Simulation summary

IrCuAl2 [P4/mmm] / PET-MAD-S 1.6 (machine-learned potential) (remark: without LO-TO splitting) / maximum zone-center phonon frequency (no LO-TO splitting) 381 cm^-1
Ga3As2P [I-4m2] / r²SCAN / average volume per atom 21.9 A^3/atom
BaGa5 [P6/mmm] / GGA-PBEsol / formation energy from the elements -0.32 eV atom⁻¹
K4ZnSb2 [C222_1] / HSE06@PBE / calculated bandgap energy 1.52 eV
NiAg [R-3m], +0.5% uniaxial strain along [0001] / WC / average band velocity magnitude at E_F 3.078 10⁵ m/s
NaLaAg2Zn2 [Cm], -0.8% uniaxial strain along [010] / PET-MAD-S 1.6 (machine-learned potential) / average volume per atom 21.6 A^3/atom
Ga4AlP5 [Cm], +2% biaxial strain in the (001) plane / HSE06@PBE / calculated min. direct gap 2.284 eV
In2PAs [Ama2] / GGA-PBEsol / configurational energy (I-42d ordering taken as zero) 2.214 meV per atom